Computed values

## As2 La1 Ni2 (105) [I4/mmm, #139], spin-restricted
r2SCAN results
electron work function: 3.17 eV

## Bi2 Cd1 In1 Rb1 (101) [P2/m, #10]
r2SCAN+rVV10 results
electron work function: 3.28 eV

## VCrCo2Si2 [P21/m], (11-2) surface
PBEsol results
electron work function: 4.80 eV

## Nb1 Rh3 (111) [Pm-3m, #221]
r2SCAN results
electron work function: 4.95 eV

## Al1 Co3 Fe1 Ga1 Sc1 Ti1 (11-20) [R3m, #160]
r2SCAN results
electron work function: 4.32 eV

## Cr2 H5 Mn3 (105) [I4/mmm, #139]
r2SCAN results
electron work function: 4.53 eV

## Co6AlGe [P4/mmm], (001) surface
r2SCAN results
electron work function: 4.34 eV

## cobalt monosilicide (100) [P21/c, #14], spin-restricted
r2SCAN results
electron work function: 4.59 eV
experiment: CoSi (P213): work function 4.87 eV (polycrystal)

## Be1 Nb4 Si1 (332) [P4/mcc, #124]
r2SCAN results
electron work function: 4.23 eV

## tetragonal dimanganese boride (211)
r2SCAN results
electron work function: 4.65 eV

## La1 Sb4 V3 (010) [Cm, #8]
r2SCAN results
electron work function: 2.77 eV

## B2 Ho1 Ru1 (101) [Pnma, #62]
r2SCAN results
electron work function: 2.54 eV

## Fe1 Ga1 Ir2 (331) [Fm-3m, #225]
r2SCAN results
electron work function: 4.83 eV

## Ca5 P3 (131) [C2/m, #12]
r2SCAN results
electron work function: 2.39 eV

## dichromium boride (312) [I4/mcm, #140], spin-restricted
r2SCAN results
electron work function: 4.59 eV
experiment: Cr2B (phase not stated): work function 2.58 eV (298 K)

## CaCo3O6 [Cmcm], (312) surface
r2SCAN results
electron work function: 5.53 eV